Simulation summary

MACE-MPA-0 (machine-learned potential) gives InY2SbO7 (Ama2) an E_form of -2.7 eV/atom.
DFT-PBEsol gives AuAgBaSe2 (Cmme) an E_form of -0.8 eV/atom.
SevenNet-l3i5 (machine-learned potential) predicts that Ni2LaBaSb2 (P-3m1) has an E_form of -0.8 eV/atom.
WC predicts that Ga3CuSb2Te2 (P-4m2) (remark: doubtful: it includes the strain energy of another functional's geometry) has an E_form of -0.2 eV/atom.
PET-OMat-S (machine-learned potential) predicts that ZrNbCN (R3m) has an E_form of -1.1 eV/atom.
DFT-HSE06 gives barium orthogermanate (Fddd) an E_form of -2.5 eV/atom.
vdW-DF-cx gives Sn3AlTa2 (Fmm2) (remark: doubtful: it includes the strain energy of another functional's geometry) an E_form of 0.0 eV/atom.
LAK predicts that Ru3Ta2Lu (P4/mmm) has an E_form of -0.6 eV/atom.
r²SCAN+D3(BJ) predicts that BeCdSSe (Pmn21) (remark: doubtful: it includes the strain energy of another functional's geometry) has an E_form of -0.9 eV/atom.
optB88-vdW predicts that Ba4SeSH4 (Cmmm) has an E_form of -1.3 eV/atom.
DFT-PBEsol predicts that ZnCdMgS3 (Cm) has an E_form of -1.0 eV/atom.
DFT-PBEsol predicts that Co6GdLaB4 (P6/mmm) has an E_form of -0.5 eV/atom.
SCAN+rVV10 predicts that RaLi4Sb2 (R-3m) has an E_form of -0.8 eV/atom.
RPA@r²SCAN predicts that AuSnAs (P3m1) has an E_form of 0.0 eV/atom.
DFT (LDA) gives VNbB2 (Pmc21) an E_form of -0.8 eV/atom.
SevenNet-0 (machine-learned potential) gives PtAu2Sc3 (P4/mmm) an E_form of -1.0 eV/atom.
DFT-HSE06 gives Sr2TlTaO6 (Fm-3m) an E_form of -2.4 eV/atom.
DFT-r2SCAN predicts that WTiSe2Te2 (P-6m2) (remark: doubtful: it includes the strain energy of another functional's geometry) has an E_form of -0.6 eV/atom.
PET-OMat-S (machine-learned potential) predicts that ordered CuIn0.5Ga0.5Se1.5S0.5 (Cm) has an E_form of -0.5 eV/atom.
DFT-PBEsol predicts that Ag4PdNi (Pmmm) has an E_form of 0.1 eV/atom.
optB88-vdW predicts that W2RuIr (I4/mmm) has an E_form of -0.1 eV/atom.
DFT-PBEsol gives GaAlNSb (Pmn21) an E_form of -0.2 eV/atom.
DFT-PBEsol gives Au2BaBP (I4mm) an E_form of -0.3 eV/atom.
WC gives Sn2CoFeSi2 (C2) (remark: doubtful: it includes the strain energy of another functional's geometry) an E_form of -0.1 eV/atom.
DFT-r2SCAN gives Ba2ZrSnO6 (Fm-3m) an E_form of -3.1 eV/atom.
DFT-HSE06 gives ordered Mg0.2Cd0.8Te (I-4m2) an E_form of -0.7 eV/atom.
SevenNet-0 (machine-learned potential) predicts that PtZnAgSb (F-43m) has an E_form of 0.0 eV/atom.
DFT (LDA) gives ordered GeS0.2Se0.8 (C2/m) an E_form of -0.2 eV/atom.
DFT-HSE06 predicts that LaScSi2 (Amm2) has an E_form of -0.7 eV/atom.
DFT-PBEsol predicts that LiHfSc2 (P4/mmm) has an E_form of 0.1 eV/atom.
MACE-MPA-0 (machine-learned potential) gives ZnCuZrSc (P4mm) an E_form of -0.3 eV/atom.
DFT (LDA) predicts that ordered Ge0.625Si0.375 (Amm2) has an E_form of 0.0 eV/atom.